Simulation summary

hydroxylated alpha-phase Al2O3 (0001) with 15.3 × 10¹⁴ bridging OH groups per cm², B atom (in B2H5; bonded to 3 H and B, and to O of the surface) of the adsorbed product of the step O-H* + B2H6 → O-B2H5* + H2, adsorption density 0.73 nm⁻² / PBEsol ΔSCF on r2SCAN+rVV10 geometries (remark: its lab check passed, but had no case like this; the product may have lower forms) / B 1s XPS binding energy referred to the vacuum level of the surface before adsorption and calibrated to a single measured peak: 195.90 eV
amorphous Ga-Zn mixed oxide with a molar Ga-to-Zn ratio of 1:5, O atom (bonded to 4 Zn; 3.57 Å from the defect) (the higher in shift of 2 such) at an O vacancy holding one H (charge -1; as H on metal; the missing O was bonded to 4 Zn; nearest metals Zn at 1.4 Å, Zn at 1.6 Å, Zn at 1.8 Å, Zn at 2.2 Å and Zn at 3.6 Å) / r²SCAN (remark: not checked against measurements; a learned potential made the glass; metals trap two of the electrons, and in HSE06 such forms are almost never as stable as charge +1; without the cell's charged background, about 0.2 eV higher per unit of positive charge; with the core hole its sign may differ) / initial-state O 1s core-level binding energy shift relative to the O average in the defect-free film: 0.03 eV / O 1s binding energy shift in the initial-state approximation, relative to the same atom without the defect: -0.13 eV
oxygen interstitial in the subsurface region of Cu(111), 2.0 oxygen atoms per nm², in the most stable of the sites lying 2.15 to 4.3 Å under the surface / rev-vdW-DF2 / lowest of the three vibrational frequencies of O (host atoms fixed): 378 1/cm / O vibrational frequency (second highest of three modes, frozen lattice): 382 1/cm / O vibrational frequency (highest of three modes, frozen lattice): 398 1/cm
t-HfO2 (space group P42/nmc) co-doped with 3.12% Al and 3.12% Gd on cation sites plus 1.56% compensating V_O per O site, 0 GPa, Hf30AlGdO63 quasirandom supercell, single configuration / r2SCAN+rVV10 (remark: this method missed its lab check; the tetragonal cell is distorted, and is tetragonal only on average; linear only in small fields) / tr(ε^S)/3 (static, relative): 34.1 / smallest principal value of εr^S (static): 19.4 / intermediate principal static dielectric constant at constant strain: 38.5 / largest principal static dielectric constant at fixed strain: 44.5